Computed values

| crystal | symmetry | system | method | remark | energy of formation [eV per atom] |
|---|---|---|---|---|---|
| ordered CaMgAsI<sub>0.5</sub>Br<sub>0.5</sub> | Pmm2 | 2:2 superlattice | PET-OMat-S (machine-learned potential) | - | -1.00 |
| ordered CoPdSi<sub>1.5</sub>Ge<sub>0.5</sub> | Pm | - | r²SCAN | doubtful: it includes the strain energy of another functional's geometry | -0.35 |
| PtSTe | P3m1 | - | PBE+D3(BJ) | - | -0.39 |
| ordered Mo<sub>0.5</sub>W<sub>0.5</sub>O<sub>3</sub> | R-3m | 2:2 superlattice | LAK | - | -2.21 |
| Ta<sub>2</sub>AgKO<sub>6</sub> | P4/mmm | 2:2 superlattice | r²SCAN | doubtful: it includes the strain energy of another functional's geometry | -2.59 |
| ordered Al<sub>0.5</sub>Ga<sub>0.5</sub>Sb<sub>0.25</sub>As<sub>0.75</sub> | R3m | - | r²SCAN | - | -0.42 |
| ordered Mg<sub>0.5</sub>Zn<sub>0.5</sub>Se | Pmc2<sub>1</sub> | 3:3 superlattice | BLYP+D3 | - | -1.15 |
| Pd2Cu2InSnBi2 | P3m1 | 1 + 1 superlattice | r²SCAN | - | -0.17 |
| MoGeSi | Cmcm | - | r²SCAN | doubtful: it includes the strain energy of another functional's geometry | -0.26 |
| Pt2GeSi | Pmc21 | - | PBEsol | doubtful: it includes the strain energy of another functional's geometry | -0.60 |
| W6ReMo | P2/m | 1 + 1 superlattice | PBEsol | - | 0.03 |
| Ni<sub>6</sub>MoSn | Pmm2 | 1:1 superlattice | PBE | doubtful: it includes the strain energy of another functional's geometry | -0.09 |
| PtNiZr<sub>2</sub>Ge<sub>2</sub> | P-4m2 | 1:1 superlattice | PET-OMat-S (machine-learned potential) | - | -0.88 |
| Al<sub>2</sub>In<sub>4</sub>PNSb<sub>4</sub> | P-4m2 | 1:1 superlattice | PBE+SOC | doubtful: it includes the strain energy of another functional's geometry | 0.03 |
| Al2AsP | R3m | 1 + 1 superlattice | LDA | - | -0.55 |
| orthorhombic TiNbCuRuAl4 | Pmm2 | 1 + 1 superlattice | PBE | - | -0.31 |